{"compound": "GaFe4Sc", "space_group": "F-43m, cubic", "method": "r2SCAN", "remark": "metallic, and in good metals electrons carry most of the heat", "bulk-to-shear modulus ratio": 1.60, "v_l [km/s]": 5.09, "transverse sound velocity [km/s]": 2.97, "average speed of sound [km/s]": 3.29, "Debye temperature θ_D [K]": 409, "minimum lattice contribution to the thermal conductivity [W/(m·K)]": 1.1}